When CsRbIn₂Cl₄ (P2/m) is calculated with r2SCAN+rVV10, the splitting of the top two valence bands is 0.43 eV. We ran r2SCAN on Ba₂Mg₂Al₁₅ (R3̄m) and found that its ρλ along the worst axis is 17.5 ×10⁻¹⁶ Ω m².